Computed values

At the PBE0@PBE level, β-disodium disulfide (P6_3/mmc, #194) shows a calculated band gap of 3.1 eV.
At the DFT-LDA level, Co3Ni2Si10 (R-3m) (-4.5% biaxial strain in the (11-20) plane) shows a volume of 12 Å³/atom.
According to PBE+D3, cubic perovskite HgCsCl3 has a longitudinal speed of sound in a polycrystal of 3.256 km/s, a transverse speed of sound in a polycrystal of 1.648 km/s and an elastic Debye temperature of 175.3 K.
At the DFT-LDA level, VMoS4 (P-6m2, #187) (-0.5% biaxial strain parallel to (0001)) (remark: doubtful) shows an energy relative to the unstrained cell of 0.448 meV/atom and a mean in-plane stress, positive in tension of -1.193 GPa.